Computed values

surface reaction AlHCl_ads → AlH_ads + Cl_ads on single-crystal Co(0001) by rev-vdW-DF2 (remark: this method puts whole depositions too far uphill) => reaction energy with each species adsorbed separately -0.28 eV
(110)-oriented silicon in which every top surface atom carries one F atom, etch step (*Si)SiF3 + *Si-F → *Si-*Si + SiF4(g) (SiF4 leaving, with a neighbour's F; once the site has reacted with 2 F2), periodic slab with a lateral area of 1.25 nm² by HSE06-D3(BJ)//r2SCAN+rVV10 (remark: not checked against measurements; may include the relief of strain in an etched pit) => reaction energy (to the adsorbed products, before desorption) -1.15 eV
the reaction cyclo[C(CH(CH3)2)CHCC(CH3)(O)CHCH]* → cyclo[C(CH(CH2)(CH3))CHCC(CH3)(O)CHCH]* + H* on Ru(10-15) by RPBE//rev-vdW-DF2 (remark: not checked against measurements) => reaction energy with each species adsorbed separately -0.31 eV
cleavage of fluorine from surface-bound AlCl3F, with AlCl3 and F both staying adsorbed, on RuAl(100) terminated by aluminum by r2SCAN+rVV10//rev-vdW-DF2 (remark: this method puts whole depositions too far uphill) => reaction energy with each species adsorbed separately 0.53 eV